First-principles data

Crystal; Space group; Theory; Remark; Result
Pt2Ni3Fe4; Imm2, #44; MACE-MPA-0 (machine-learned potential); -; lowest ω_opt(Γ) (< 0 if imaginary) 104.5 cm⁻¹
CoLaSbS; R-3m, #166; DFT (r2SCAN); -; theoretical E_gap 0.0 eV
SnRbCsI6; P4_2/mmc, #131; LAK; doubtful; energy relative to the ordered F-43m structure -0.298 meV per atom
Mn3Al2Ge; Cmmm; hybrid DFT (HSE06); -; magnetic moment 1.6 μB per atom